Calculated properties

| Compound | Space group | Functional | Calculated electronic band gap [eV] |
|---|---|---|---|
| BaAgCuGeS4 | I-4, tetragonal | r²SCAN+rVV10 | 1.14 |
| Hg2CdSe3 | Cc, monoclinic | HSE06 | 0.37 |